Simulation summary

Q: What does HSE give for SrSiO3 (space group Pm-3m)?
A: The calculated minimum direct band gap is 5.41 eV.

Q: What does r²SCAN give for Sr₅CuIr₄O₁₈ (space group P1)?
A: The volume is 14 Å³/atom.